Simulation summary

| formula | system | functional | remark | shortest axis of the pseudocubic unit cell [Å] | bpc (apc ≤ bpc ≤ cpc) [Å] | longest pseudocubic lattice constant [Å] |
|---|---|---|---|---|---|---|
| antipolar Pbca polymorph of HfO2 containing 12.5% scandium in its cation sublattice and 6.25% fluorine in its anion sublattice | zero external stress, random alloy modelled by one Hf28Sc4O60F4 SQS | DFT-LDA | not checked against measurements | 4.948 | 5.012 | 5.169 |
| Cr-doped monoclinic HfO2 (P21/c) with Cr on 18.8% of cation sites and charge-compensating vacancies on 4.69% of O sites | zero external stress, random alloy modelled by one Hf26Cr6O61 SQS | DFT (PBEsol) | not checked against measurements | 5.071 | 5.115 | 5.243 |
| Dy-doped monoclinic ZrO2 (P21/c) with Dy on 6.25% of cation sites and charge-compensating vacancies on 1.56% of O sites | zero external stress, random alloy modelled by one Zr30Dy2O63 SQS | r²SCAN+rVV10 | not checked against measurements | 5.168 | 5.232 | 5.326 |
| antipolar Pbca-ZrO2 with 6.25% of the host cations replaced by germanium | in-plane cell vectors of the polar phase's (001) plane scaled by -1% biaxial strain, own orientation of lowest energy, one special quasi-random Zr30Ge2O64 cell | DFT (PBEsol) | not checked against measurements | 4.982 | 5.067 | 5.226 |
| monoclinic (P21/c) Hf0.75Zr0.25O2 with La on 6.25% of the cation sites and compensating vacancies on 1.56% of the O sites | stress-free, one quasi-random Hf23Zr7La2O63 cell | r²SCAN+rVV10 | not checked against measurements | 5.118 | 5.238 | 5.274 |
| monoclinic (P21/c) HfO2 with uncompensated vacancies on 1.56% of the O sites | clamped to the polar phase's (111) plane at 0% biaxial strain, in its own lowest orientation, Hf32O63 cell | DFT-LDA | not checked against measurements; the monoclinic phase is strongly distorted | 5.009 | 5.122 | 5.327 |
| antipolar Hf0.5Zr0.5O2 (orthorhombic, Pbca, No. 61) with cation-site occupancies of 12.5% Y and 6.25% Ge and a compensating O-site vacancy fraction of 3.12% | zero external stress, random alloy modelled by one Hf13Zr13Y4Ge2O62 SQS | DFT (PBEsol) | not checked against measurements | 5.039 | 5.101 | 5.232 |
| Co:HfO2 in the antipolar Pbca phase, 9.38 cation% Co, with compensating V_O on 4.69% of O sites | zero external stress, random alloy modelled by one Hf29Co3O61 SQS | r²SCAN+rVV10 | not checked against measurements | 5.005 | 5.066 | 5.165 |
| antipolar orthorhombic (Pbca) ZrO2 with Sr on 3.12% of the cation sites and compensating vacancies on 1.56% of the O sites | clamped to the polar phase's (111) plane at +3% biaxial strain, in its own lowest orientation, one quasi-random Zr31SrO63 cell | DFT-LDA | not checked against measurements | 5.078 | 5.111 | 5.284 |
| Y:Hf0.5Zr0.5O2 in the antipolar Pbca phase, 6.25 cation% Y, with compensating V_O on 1.56% of O sites | in-plane cell vectors of the polar phase's (001) plane scaled by +1% biaxial strain, own orientation of lowest energy, one special quasi-random Hf15Zr15Y2O63 cell | DFT (PBEsol) | not checked against measurements | 4.991 | 5.100 | 5.306 |
| antipolar orthorhombic (Pbca) Hf0.5Zr0.5O2 with Al on 6.25% of the cation sites and compensating vacancies on 1.56% of the O sites | clamped to the polar phase's (001) plane at -3% biaxial strain, in its own lowest orientation, one quasi-random Hf15Zr15Al2O63 cell | DFT (PBEsol) | not checked against measurements | 4.864 | 5.073 | 5.253 |
| tetragonal P42/nmc HfO2 with La and Nb substituting 12.5% and 12.5% of the cations, respectively | zero external stress, random alloy modelled by one Hf24La4Nb4O64 SQS | r²SCAN+rVV10 | not checked against measurements | 5.135 | 5.144 | 5.216 |
| Ba-doped tetragonal (P42/nmc) HfO2 with Ba on 3.12% of cation sites and compensating vacancies on 1.56% of O sites | in-plane cell vectors of the polar phase's (001) plane scaled by -1% biaxial strain, own orientation of lowest energy, one special quasi-random Hf31BaO63 cell | DFT-LDA | not checked against measurements; the tetragonal cell is distorted, and is tetragonal only on average | 4.929 | 5.083 | 5.150 |
| tetragonal (P42/nmc) ZrO2 with Nd on 12.5% of the cation sites and compensating vacancies on 3.12% of the O sites | stress-free, one quasi-random Zr28Nd4O62 cell | DFT (PBEsol) | not checked against measurements | 5.133 | 5.136 | 5.167 |
| non-polar orthorhombic (Pbcn) HfO2 with uncompensated vacancies on 6.25% of the O sites | Hf32O60 supercell, zero stress | r2SCAN meta-GGA | not checked against measurements | 4.932 | 5.181 | 5.665 |
| tetragonal P42/nmc ZrO2 with Sc and V substituting 9.38% and 9.38% of the cations, respectively | zero external stress, random alloy modelled by one Zr26Sc3V3O64 SQS | HSE06 hybrid DFT | not checked against measurements; the tetragonal cell is distorted, and is tetragonal only on average | 5.043 | 5.096 | 5.212 |